Simulation summary

We ran TASK on Cl-decorated O vacancy near the interface of amorphous La2O3 on amorphous SiO2 (0.5 Å deep in a-La2O3, measured from interface 1) (remark: one site in one model; shallow levels aren't counted; includes a wider rearrangement of the stack; its depth differs with its charge) and found that its stable charge state q at EF = EV (amorphous La2O3) is 1 e and its stable charge state at the CBM of amorphous La2O3 is -1 e.